Relaxed structures from a DFT study of a regular Si atom (as a self-trapping site) near the interface of nitrided SiO2 on Si(001)

They can include metastable forms and reference structures, such as a clean host or a free molecule. Learned potentials proposed many of the starting structures, and made any amorphous part.

A periodic cell (H5N9O79Si169, charge -1, net moment 1 μB), relaxed in r2SCAN:
262
Lattice="12.1738 0 0 0 12.1738 0 0.1774 0.0424 29.7856" pbc="T T T"
O 0.753 5.763 0.131
O 4.864 9.846 0.156
O 7.219 2.591 0.29
Si 10.7 11.718 0.337
Si 1.617 0.286 0.371
Si 8.768 3.045 0.559
O 1.296 3.392 0.622
Si 4.037 5.377 0.553
Si 10.772 7.87 0.594
Si 6.362 10.359 0.611
Si 5.788 1.914 0.668
Si 8.493 6.995 0.732
Si 3.421 9.277 0.724
Si 0.074 6.331 1.563
Si 9.793 1.257 1.736
Si 1.414 2.205 1.748
Si 10.945 9.868 1.803
Si 4.86 3.662 1.907
Si 8.615 4.962 1.884
Si 3.76 7.287 1.873
Si 7.349 8.64 1.907
Si 6.109 0.034 1.999
Si 2.422 10.933 1.968
Si 11.646 1.843 3.098
Si 10.56 5.445 3.091
Si 1.84 6.751 3.12
Si 8.029 0.615 3.218
Si 3.079 2.971 3.249
Si 6.744 4.323 3.2
Si 5.557 7.917 3.244
Si 9.17 9.279 3.244
Si 0.594 10.3 3.242
Si 4.245 11.64 3.299
Si 9.855 7.324 4.449
Si 0.035 0.026 4.525
Si 7.381 2.473 4.536
Si 11.052 3.65 4.522
Si 2.435 4.883 4.485
Si 6.149 6.106 4.606
Si 1.252 8.503 4.582
Si 4.898 9.758 4.571
Si 3.701 1.246 4.688
Si 8.579 11.024 4.66
Si 9.207 3.083 5.895
Si 0.662 4.278 5.91
Si 4.272 5.488 5.886
Si 8.024 6.726 5.878
Si 11.601 7.917 5.919
Si 3.084 9.133 5.93
Si 6.723 10.378 5.942
Si 1.836 0.62 5.952
Si 5.574 1.862 5.951
Si 10.429 11.614 5.961
Si 6.14 0.023 7.305
Si 9.802 1.27 7.287
Si 1.261 2.47 7.292
Si 4.917 3.691 7.279
Si 8.598 4.909 7.262
Si 0.046 6.101 7.277
Si 3.692 7.303 7.278
Si 7.368 8.534 7.259
Si 11.017 9.752 7.284
Si 2.469 10.957 7.29
Si 7.981 0.631 8.638
Si 3.093 3.072 8.647
Si 6.752 4.316 8.623
Si 10.407 5.517 8.646
Si 1.869 6.708 8.65
Si 5.532 7.919 8.621
Si 9.181 9.15 8.635
Si 4.299 11.581 8.642
Si 11.617 1.872 8.657
Si 0.664 10.34 8.661
Si 12.231 0.016 9.983
Si 3.682 1.233 9.992
Si 7.365 2.472 9.966
Si 11.027 3.708 10.007
Si 2.505 4.904 10.027
Si 6.148 6.126 10.024
Si 9.786 7.336 10.022
Si 1.258 8.515 10.037
Si 4.897 9.737 9.993
Si 8.575 10.97 9.999
Si 5.527 1.857 11.3
Si 9.19 3.097 11.325
Si 6.729 10.349 11.334
Si 10.418 11.573 11.337
Si 1.868 0.608 11.366
Si 0.679 4.29 11.381
Si 4.325 5.547 11.406
Si 7.969 6.723 11.401
Si 11.598 7.934 11.407
Si 3.081 9.132 11.395
Si 9.836 1.265 12.624
Si 6.08 12.187 12.634
Si 1.308 2.448 12.716
Si 4.983 3.681 12.679
Si 8.585 4.877 12.745
Si 7.339 8.556 12.745
Si 12.216 6.097 12.757
Si 3.708 7.362 12.828
Si 10.996 9.782 12.761
Si 2.42 10.944 12.753
Si 7.957 0.667 13.857
Si 11.645 1.82 14.047
Si 3.187 3.06 14.021
Si 4.267 11.563 14.042
Si 6.768 4.254 14.112
Si 10.415 5.421 14.126
Si 9.158 9.19 14.1
Si 1.825 6.736 14.15
Si 5.565 7.983 14.197
Si 0.608 10.362 14.2
Si 8.525 11.138 15.312
Si 3.755 1.233 15.385
Si 7.408 2.367 15.366
Si 2.522 4.845 15.372
Si 9.787 7.294 15.374
Si 12.186 0.057 15.536
Si 11.043 3.574 15.495
Si 6.16 6.051 15.497
Si 1.18 8.527 15.6
Si 4.956 9.889 15.555
Si 5.753 1.288 16.63
Si 1.865 0.925 16.743
Si 9.367 2.417 16.674
Si 0.879 3.871 16.712
Si 4.169 5.825 16.729
Si 7.93 6.974 16.72
Si 6.614 11.231 16.701
Si 10.112 12.187 16.696
Si 3.186 8.894 16.806
Si 11.376 8.072 16.885
O 3.707 7.361 17.05
O 7.25 8.49 17.02
H 10.784 9.437 16.967
O 1.391 2.411 17.296
H 5.576 1.846 17.998
O 0.722 4.891 17.978
O 2.333 12.164 18.017
O 9.019 3.218 18.115
O 4.233 5.169 18.231
N 9.962 11.35 18.251
O 0.419 10.484 18.385
N 7.183 10.805 18.368
Si 7.044 9.1 18.523
N 3.011 9.494 18.453
Si 1.958 10.804 18.82
Si 8.414 6.686 19.015
O 5.572 8.722 19.04
Si 8.474 11.665 19.104
Si 11.196 7.466 19.236
Si 11.2 10.583 19.207
O 8.194 1.093 19.306
O 8.139 8.279 19.418
Si 8.38 2.697 19.512
O 7.147 5.843 19.55
Si 0.842 5.225 19.551
Si 4.073 8.741 19.613
Si 3.81 5.596 19.742
N 9.951 6.204 19.677
O 0.43 6.794 19.74
O 6.905 3.287 19.894
O 3.707 7.198 19.962
O 2.344 4.981 20.094
N 10.973 9.021 20.05
O 11.886 4.345 20.311
O 1.965 11.038 20.42
O 11.342 11.704 20.396
Si 6.547 4.734 20.548
O 8.762 11.148 20.622
Si 10.364 4.8 20.706
O 4.949 4.929 20.689
N 9.395 3.298 20.801
O 4.052 9.629 20.978
Si 10.091 11.671 21.429
Si 2.919 10.583 21.641
Si 10.744 9.012 21.785
O 7.342 4.99 21.942
O 9.83 0.894 22.102
O 9.435 8.184 22.244
Si 9.312 2.398 22.312
O 10.478 5.342 22.254
O 3.477 11.95 22.298
O 10.492 10.492 22.433
O 12.047 8.468 22.584
O 2.17 9.716 22.768
O 7.846 2.237 23.032
O 5.847 0.508 23.082
O 10.381 3.007 23.345
Si 7.053 5.642 23.391
Si 10.988 4.488 23.538
O 5.455 5.531 23.475
O 7.442 7.208 23.545
Si 4.308 0.321 23.557
O 0.423 4.441 23.606
Si 0.951 9.105 23.614
Si 8.752 8.159 23.724
Si 6.989 1.227 23.986
O 2.9 5.239 23.998
O 3.855 1.775 24.15
O 8.395 9.643 24.302
O 7.796 4.772 24.538
O 7.923 0.069 24.567
Si 4.372 5.432 24.638
O 1.437 7.908 24.585
O 0.369 10.268 24.562
Si 1.575 4.641 24.711
H 9.672 7.524 24.659
O 4.155 11.397 24.738
O 10.376 5.031 24.928
O 10.292 11.446 25.082
O 6.186 1.957 25.233
Si 8.737 10.99 25.154
Si 4.628 2.458 25.436
O 1.883 3.293 25.541
O 4.663 4.081 25.488
O 4.509 6.791 25.503
Si 8.975 4.63 25.648
Si 11.665 10.913 25.74
O 1.101 5.653 25.855
O 5.359 9.39 25.887
Si 0.899 7.226 25.952
Si 4.358 10.653 26.144
O 11.501 7.442 26.211
O 9.049 3.129 26.251
Si 5.261 7.863 26.463
O 0.358 12.049 26.485
O 2.977 10.003 26.71
O 8.367 10.757 26.707
O 6.738 7.353 26.789
N 3.772 2.043 26.893
O 8.706 5.64 26.858
O 11.258 9.875 26.902
Si 2.288 2.933 27.072
O 1.696 7.782 27.228
O 9.213 8.187 27.235
O 4.855 11.749 27.245
Si 10.811 8.395 27.315
O 10.795 1.479 27.464
Si 8.144 7.005 27.487
Si 9.393 2.256 27.585
O 1.148 2.021 27.722
Si 2.864 8.741 27.735
Si 12.243 0.839 27.761
N 8.229 1.039 27.849
H 7.263 1.341 27.811
O 4.294 7.959 27.762
Si 4.209 0.846 28.048
O 2.339 4.246 28.042
Si 8.443 11.541 28.125
O 9.54 3.304 28.829
O 11.343 8.075 28.789
O 9.867 11.325 28.892
O 2.943 0.411 28.96
O 5.346 1.482 29.006
O 7.295 10.842 29.022
O 7.93 6.801 29.058
H 5.117 5.613 29.172
O 2.558 9.19 29.24
N 0.212 0.105 29.34
Si 2.096 4.695 29.605

A periodic cell (H5N9O79Si169), relaxed in r2SCAN:
262
Lattice="12.1738 0 0 0 12.1738 0 0.1774 0.0424 29.7856" pbc="T T T"
O 0.748 5.763 0.132
O 4.865 9.851 0.172
O 7.216 2.595 0.305
Si 10.705 11.721 0.338
Si 1.62 0.291 0.371
Si 8.767 3.048 0.555
O 1.297 3.403 0.632
Si 4.034 5.385 0.552
Si 10.773 7.88 0.596
Si 6.365 10.363 0.611
Si 5.784 1.915 0.667
Si 8.494 6.994 0.723
Si 3.42 9.28 0.725
Si 0.078 6.339 1.558
Si 9.793 1.261 1.735
Si 1.414 2.212 1.75
Si 10.947 9.876 1.812
Si 4.854 3.666 1.903
Si 8.612 4.965 1.884
Si 3.758 7.292 1.877
Si 7.35 8.641 1.901
Si 6.108 0.038 2.002
Si 2.421 10.938 1.969
Si 11.642 1.85 3.102
Si 10.558 5.446 3.091
Si 1.838 6.761 3.124
Si 8.027 0.623 3.22
Si 6.737 4.329 3.197
Si 5.557 7.923 3.244
Si 9.164 9.289 3.245
Si 0.596 10.309 3.249
Si 3.078 2.977 3.253
Si 4.242 11.648 3.301
Si 9.853 7.334 4.447
Si 0.032 0.034 4.532
Si 7.375 2.482 4.536
Si 11.05 3.656 4.524
Si 2.426 4.89 4.489
Si 6.145 6.111 4.603
Si 1.25 8.512 4.589
Si 4.897 9.767 4.572
Si 3.697 1.252 4.691
Si 8.575 11.033 4.661
Si 9.201 3.091 5.894
Si 0.654 4.289 5.914
Si 4.265 5.498 5.885
Si 8.021 6.733 5.872
Si 11.597 7.928 5.921
Si 3.083 9.143 5.93
Si 6.719 10.391 5.945
Si 1.831 0.631 5.956
Si 5.568 1.872 5.953
Si 10.424 11.624 5.963
Si 6.134 0.036 7.313
Si 9.796 1.28 7.29
Si 1.25 2.482 7.293
Si 4.908 3.702 7.282
Si 8.593 4.92 7.267
Si 12.211 6.112 7.281
Si 3.685 7.311 7.281
Si 7.368 8.544 7.259
Si 11.013 9.763 7.289
Si 2.463 10.967 7.288
Si 7.976 0.646 8.644
Si 3.078 3.087 8.647
Si 6.743 4.33 8.628
Si 5.529 7.927 8.621
Si 9.176 9.163 8.64
Si 4.289 11.593 8.643
Si 11.607 1.887 8.661
Si 10.398 5.531 8.653
Si 1.859 6.721 8.653
Si 0.659 10.351 8.662
Si 12.222 0.029 9.98
Si 3.664 1.248 9.986
Si 7.361 2.489 9.971
Si 11.019 3.723 10.013
Si 2.491 4.917 10.031
Si 6.138 6.139 10.029
Si 9.778 7.35 10.027
Si 1.247 8.527 10.041
Si 4.887 9.747 9.987
Si 8.569 10.985 10
Si 5.508 1.879 11.287
Si 9.183 3.126 11.338
Si 6.718 10.359 11.326
Si 10.413 11.587 11.339
Si 1.854 0.621 11.366
Si 0.665 4.313 11.393
Si 4.307 5.565 11.409
Si 7.96 6.739 11.405
Si 11.587 7.948 11.417
Si 3.073 9.139 11.395
Si 6.05 0.028 12.61
Si 9.829 1.282 12.623
Si 1.296 2.463 12.714
Si 4.97 3.697 12.675
Si 7.324 8.573 12.747
Si 2.398 10.951 12.746
Si 8.588 4.909 12.771
Si 12.205 6.118 12.778
Si 3.68 7.374 12.841
Si 10.985 9.8 12.769
Si 7.918 0.704 13.82
Si 3.173 3.082 14.016
Si 4.249 11.571 14.024
Si 11.636 1.841 14.053
Si 6.751 4.279 14.109
Si 9.144 9.198 14.1
Si 10.404 5.491 14.172
Si 1.797 6.775 14.184
Si 5.548 7.988 14.193
Si 0.605 10.348 14.21
Si 8.47 11.167 15.255
Si 3.744 1.244 15.362
Si 7.377 2.381 15.352
Si 2.507 4.864 15.371
Si 12.201 0.059 15.525
Si 11.042 3.608 15.499
Si 6.151 6.066 15.504
Si 9.83 7.388 15.457
Si 4.913 9.885 15.536
Si 1.094 8.536 15.676
Si 10.082 0.085 16.577
Si 5.732 1.289 16.62
Si 1.881 0.923 16.748
Si 9.338 2.466 16.654
Si 0.883 3.871 16.72
Si 4.154 5.834 16.738
Si 7.937 6.982 16.714
Si 6.563 11.216 16.68
Si 3.144 8.897 16.816
O 3.692 7.372 17.042
Si 11.291 8.304 17.009
O 7.227 8.49 17.02
O 1.393 2.403 17.28
H 9.461 10.31 17.559
H 5.562 1.844 17.99
O 0.749 4.851 18.004
O 2.4 12.186 18.018
O 8.986 3.219 18.104
N 9.799 11.118 18.092
O 4.214 5.173 18.234
O 0.485 10.541 18.336
N 7.088 10.77 18.365
Si 6.993 9.049 18.535
N 3.025 9.502 18.465
Si 1.998 10.835 18.832
Si 8.418 6.656 19.008
Si 11.215 10.351 19.041
O 5.549 8.634 19.069
Si 8.346 11.628 19.119
Si 11.223 7.379 19.206
O 8.229 1.065 19.257
O 8.128 8.258 19.409
Si 8.373 2.683 19.507
O 7.153 5.801 19.531
Si 0.853 5.163 19.581
Si 4.044 8.709 19.631
N 9.945 6.151 19.668
Si 3.795 5.571 19.757
O 0.44 6.723 19.78
O 6.893 3.247 19.896
O 3.649 7.173 19.977
O 2.353 4.912 20.123
N 11.025 8.923 20.058
O 11.192 11.637 20.105
O 11.88 4.281 20.314
O 1.971 11.053 20.434
Si 6.548 4.707 20.543
O 8.692 11.101 20.603
Si 10.362 4.762 20.698
O 4.954 4.918 20.686
N 9.391 3.266 20.784
O 4.048 9.613 20.983
Si 10.097 11.626 21.293
Si 2.93 10.583 21.651
Si 10.806 8.982 21.781
O 7.343 4.963 21.934
O 9.874 0.856 21.974
O 10.475 5.299 22.248
Si 9.35 2.343 22.28
O 9.477 8.195 22.251
O 10.591 10.507 22.321
O 3.499 11.947 22.297
O 12.08 8.44 22.621
O 2.186 9.721 22.782
O 7.898 2.18 23.022
O 5.864 0.497 23.082
O 10.432 2.944 23.306
Si 7.066 5.63 23.38
Si 11.006 4.438 23.52
O 5.468 5.542 23.474
O 7.477 7.191 23.524
Si 4.325 0.316 23.56
O 0.442 4.42 23.592
Si 0.982 9.098 23.638
Si 8.785 8.141 23.722
Si 7.011 1.207 23.987
O 2.914 5.235 23.998
O 3.873 1.771 24.15
O 8.432 9.625 24.304
O 7.802 4.752 24.527
O 7.926 0.043 24.581
Si 4.386 5.43 24.638
O 1.481 7.914 24.616
O 0.388 10.264 24.573
Si 1.587 4.631 24.702
H 9.695 7.495 24.66
O 4.166 11.393 24.743
O 10.389 4.974 24.911
O 10.308 11.437 25.074
O 6.207 1.954 25.225
Si 8.757 10.973 25.157
Si 4.648 2.456 25.433
O 1.896 3.286 25.538
O 4.682 4.078 25.484
O 4.516 6.785 25.513
Si 8.981 4.609 25.635
Si 11.678 10.911 25.742
O 1.103 5.64 25.845
O 5.372 9.385 25.891
Si 0.922 7.214 25.964
Si 4.364 10.644 26.144
O 11.525 7.439 26.221
O 9.042 3.112 26.25
Si 5.275 7.858 26.466
O 0.366 12.051 26.491
O 2.984 9.985 26.707
O 8.389 10.743 26.713
O 8.727 5.633 26.838
O 6.754 7.345 26.784
N 3.786 2.042 26.892
O 11.268 9.877 26.908
Si 2.3 2.93 27.068
O 9.23 8.178 27.236
O 1.719 7.747 27.251
Si 10.826 8.395 27.316
O 4.853 11.738 27.254
O 10.8 1.479 27.476
Si 8.162 6.993 27.473
Si 9.393 2.249 27.586
O 1.158 2.022 27.726
Si 2.88 8.727 27.738
Si 12.25 0.843 27.762
H 7.267 1.327 27.801
O 4.316 7.958 27.773
N 8.234 1.031 27.858
Si 4.214 0.843 28.046
O 2.346 4.244 28.043
Si 8.451 11.533 28.126
O 9.536 3.304 28.828
O 11.352 8.084 28.798
O 9.87 11.317 28.904
O 2.949 0.419 28.969
O 5.352 1.475 29.008
O 7.949 6.784 29.048
O 7.299 10.838 29.024
H 5.12 5.627 29.178
O 2.565 9.19 29.24
N 0.217 0.11 29.346
Si 2.095 4.698 29.599

A periodic cell (H5N9O79Si169, charge -1, net moment 1 μB), relaxed in HSE06:
262
Lattice="12.1738 0 0 0 12.1738 0 0.1774 0.0424 29.7856" pbc="T T T"
O 0.74 5.747 0.16
O 4.878 9.834 0.175
O 7.218 2.589 0.32
Si 10.703 11.729 0.347
Si 1.615 0.294 0.382
Si 8.765 3.045 0.577
O 1.289 3.383 0.648
Si 4.022 5.371 0.579
Si 10.768 7.876 0.616
Si 6.369 10.359 0.627
Si 5.786 1.915 0.683
Si 3.431 9.273 0.733
Si 8.497 6.991 0.754
Si 0.07 6.332 1.582
Si 9.794 1.258 1.753
Si 1.411 2.2 1.773
Si 10.944 9.877 1.815
Si 4.86 3.66 1.925
Si 8.615 4.959 1.905
Si 3.756 7.285 1.891
Si 7.35 8.639 1.921
Si 6.106 0.033 2.013
Si 2.425 10.932 1.97
Si 11.644 1.841 3.118
Si 10.561 5.444 3.106
Si 1.837 6.753 3.137
Si 8.028 0.613 3.229
Si 6.743 4.321 3.216
Si 0.598 10.301 3.249
Si 3.081 2.968 3.266
Si 5.557 7.914 3.256
Si 9.171 9.281 3.254
Si 4.241 11.639 3.309
Si 0.038 0.023 4.535
Si 7.383 2.471 4.545
Si 11.055 3.65 4.535
Si 2.436 4.883 4.495
Si 9.857 7.326 4.455
Si 6.15 6.105 4.617
Si 1.252 8.506 4.593
Si 4.898 9.758 4.578
Si 3.702 1.243 4.7
Si 8.579 11.023 4.67
Si 9.209 3.082 5.902
Si 0.667 4.277 5.92
Si 4.273 5.486 5.894
Si 8.028 6.725 5.882
Si 11.601 7.917 5.926
Si 3.087 9.131 5.936
Si 6.723 10.376 5.948
Si 1.838 0.617 5.962
Si 5.577 1.859 5.959
Si 10.431 11.611 5.968
Si 6.143 0.021 7.31
Si 9.806 1.268 7.291
Si 1.265 2.468 7.297
Si 4.92 3.689 7.284
Si 8.601 4.909 7.266
Si 0.049 6.1 7.281
Si 3.695 7.302 7.282
Si 7.371 8.532 7.262
Si 11.019 9.75 7.289
Si 2.473 10.954 7.295
Si 7.985 0.629 8.639
Si 3.097 3.07 8.65
Si 6.755 4.314 8.624
Si 10.41 5.515 8.647
Si 5.536 7.916 8.622
Si 9.183 9.147 8.636
Si 4.303 11.577 8.644
Si 11.621 1.87 8.66
Si 1.873 6.705 8.651
Si 0.668 10.336 8.662
Si 0.063 0.013 9.98
Si 3.688 1.23 9.991
Si 7.37 2.47 9.964
Si 11.032 3.706 10.006
Si 2.509 4.902 10.026
Si 6.151 6.123 10.024
Si 9.789 7.333 10.021
Si 1.262 8.511 10.036
Si 4.901 9.733 9.991
Si 8.579 10.968 9.997
Si 5.533 1.854 11.297
Si 9.195 3.096 11.32
Si 6.734 10.345 11.328
Si 10.424 11.568 11.33
Si 1.874 0.604 11.361
Si 0.683 4.288 11.379
Si 4.329 5.544 11.404
Si 7.973 6.72 11.397
Si 11.602 7.93 11.402
Si 3.086 9.127 11.39
Si 9.842 1.261 12.612
Si 6.085 12.183 12.628
Si 1.315 2.445 12.708
Si 4.989 3.677 12.674
Si 8.59 4.874 12.74
Si 7.343 8.553 12.737
Si 2.425 10.939 12.744
Si 12.218 6.095 12.753
Si 3.711 7.358 12.823
Si 11.002 9.777 12.752
Si 7.965 0.662 13.844
Si 11.65 1.815 14.032
Si 3.194 3.055 14.013
Si 4.273 11.556 14.032
Si 6.774 4.25 14.105
Si 10.418 5.419 14.122
Si 1.828 6.735 14.142
Si 9.164 9.184 14.087
Si 5.57 7.98 14.187
Si 0.614 10.356 14.189
Si 8.537 11.134 15.295
Si 3.76 1.224 15.373
Si 7.415 2.358 15.351
Si 2.525 4.842 15.359
Si 9.788 7.296 15.369
Si 12.194 0.054 15.518
Si 11.048 3.564 15.479
Si 6.166 6.051 15.484
Si 4.965 9.883 15.543
Si 1.184 8.526 15.592
Si 5.762 1.272 16.607
Si 1.87 0.918 16.73
Si 9.372 2.406 16.658
Si 0.883 3.86 16.697
Si 4.172 5.827 16.71
Si 7.93 6.977 16.715
Si 6.629 11.22 16.678
Si 10.121 12.184 16.677
Si 3.193 8.894 16.798
Si 11.376 8.085 16.875
H 10.79 9.453 16.948
O 3.713 7.363 17.026
O 7.239 8.483 17.019
O 1.395 2.402 17.274
H 5.585 1.828 17.975
O 0.721 4.875 17.962
O 2.329 12.156 18.003
O 9.031 3.208 18.096
O 4.235 5.173 18.21
N 9.975 11.354 18.232
N 7.2 10.805 18.343
N 3.019 9.494 18.444
O 0.427 10.469 18.383
Si 7.047 9.105 18.516
Si 1.964 10.801 18.814
Si 8.417 6.689 19.008
O 5.578 8.752 19.05
Si 8.486 11.671 19.079
Si 11.194 7.469 19.224
Si 11.204 10.578 19.193
O 8.205 1.096 19.284
O 8.136 8.277 19.408
Si 8.39 2.697 19.494
Si 0.843 5.226 19.529
O 7.165 5.834 19.549
Si 4.076 8.744 19.609
Si 3.816 5.596 19.72
N 9.956 6.207 19.665
O 0.429 6.792 19.708
O 6.915 3.285 19.877
O 3.725 7.197 19.942
N 10.967 9.02 20.039
O 2.346 4.991 20.069
O 11.889 4.352 20.295
O 1.978 11.042 20.411
O 11.352 11.7 20.377
Si 6.552 4.726 20.537
O 8.773 11.158 20.596
Si 10.37 4.803 20.695
O 4.955 4.923 20.661
N 9.396 3.306 20.787
O 4.038 9.614 20.982
Si 10.099 11.68 21.402
Si 2.913 10.576 21.641
Si 10.733 9.024 21.773
O 7.326 4.978 21.941
O 9.846 0.906 22.066
O 10.489 5.336 22.243
O 9.426 8.205 22.243
Si 9.314 2.399 22.295
O 3.474 11.935 22.308
O 10.486 10.505 22.412
O 12.033 8.484 22.577
O 2.152 9.716 22.763
O 7.854 2.218 23.018
O 5.838 0.51 23.075
O 10.378 3.007 23.332
Si 7.043 5.642 23.384
Si 10.98 4.486 23.535
O 5.445 5.546 23.465
O 7.447 7.202 23.534
Si 4.306 0.311 23.563
O 0.413 4.444 23.63
Si 0.929 9.119 23.612
Si 8.743 8.169 23.72
Si 6.983 1.225 23.975
O 2.893 5.254 24.004
O 3.844 1.758 24.16
O 8.376 9.644 24.311
O 7.775 4.771 24.537
O 7.904 0.064 24.568
Si 4.37 5.437 24.632
O 1.393 7.925 24.593
O 0.354 10.289 24.552
Si 1.574 4.654 24.723
H 9.67 7.54 24.653
O 4.172 11.389 24.745
O 10.347 5.03 24.913
O 10.271 11.439 25.083
O 6.179 1.961 25.213
Si 8.718 10.99 25.161
Si 4.623 2.458 25.431
O 4.661 4.079 25.466
O 4.524 6.788 25.503
O 1.893 3.313 25.553
Si 8.954 4.632 25.646
Si 11.644 10.91 25.738
O 1.112 5.67 25.865
O 5.353 9.389 25.913
Si 0.88 7.237 25.964
O 11.483 7.414 26.243
Si 4.358 10.657 26.157
O 9.042 3.142 26.268
Si 5.251 7.86 26.477
O 0.324 12.04 26.5
O 2.978 10.011 26.723
O 8.358 10.774 26.718
O 6.72 7.357 26.835
N 3.78 2.059 26.9
O 8.681 5.645 26.85
O 11.243 9.855 26.883
Si 2.291 2.938 27.081
O 1.671 7.813 27.231
O 9.199 8.181 27.247
Si 10.795 8.387 27.329
O 4.84 11.76 27.255
O 10.798 1.506 27.479
Si 8.133 7 27.506
Si 9.392 2.271 27.6
O 1.154 2.009 27.704
Si 2.855 8.749 27.741
Si 12.235 0.844 27.768
H 7.269 1.352 27.833
O 4.267 7.944 27.759
N 8.234 1.05 27.865
Si 4.208 0.862 28.059
O 2.329 4.234 28.071
Si 8.448 11.553 28.138
O 9.532 3.311 28.849
O 11.318 8.092 28.81
O 9.874 11.342 28.899
O 2.946 0.441 28.98
O 5.346 1.491 29.018
O 7.312 10.853 29.049
O 7.95 6.784 29.077
H 5.095 5.613 29.196
O 2.57 9.193 29.249
N 0.212 0.121 29.351
Si 2.083 4.684 29.631
